Calculated properties

| Compound | Symmetry | System | Method | Result |
|---|---|---|---|---|
| Pb2CSn | Ama2 | +1.5% biaxial strain in the (001) plane, other dimensions held | PET-OMAD-S (machine-learned potential) | strain energy Es 3.264 meV atom⁻¹; average in-plane stress (tensile positive) 1.269 GPa |
| Ba4Ca2SnGeTe8 | C2/m | +1.5% shear strain between [001] and [010] | PBEsol | strain energy Es 1.038 meV atom⁻¹; shear stress σs 0.622 GPa |